compound, symmetry, method, remark, heat of formation [eV atom⁻¹]
ZrSn₂GeO₈, No. 6, SevenNet-l3i5 (machine-learned potential), -, -2.01
zirconium ruthenium silicide (ZrRuSi), No. 189, PET-MAD-S 1.6 (machine-learned potential), -, -1.01
Sc2Al5InO12, R3, DFT (PBEsol), -, -3.03
aluminum indium gallium nitride (AlIn₂Ga₉N₁₂), No. 8, rev-vdW-DF2, doubtful: it includes the strain energy of another functional's geometry, -0.54